Simulation summary

wurtzite ZnO in P63mc, Mo on Zn's site, charge +4, no free-carrier scattering, 1e20 defects/cm³
functional: PBEsol (partly with r2SCAN force constants) + T-matrix and Boltzmann transport
remark: the same calculation in r2SCAN missed its lab check on dopants that give free carriers; the defect's scattering is probably a little low; the change in the bonds probably reaches beyond the atoms calculated; rough, as a distortion around the defect is nearly unstable
mean defect-induced phonon scattering rate at 1.5 THz: 110 ns⁻¹
mean defect-induced phonon scattering rate at 2 THz: 210 ns⁻¹
mean defect-induced phonon scattering rate at 3 THz: 140 ns⁻¹
mean defect-induced phonon scattering rate at 4 THz: 130 ns⁻¹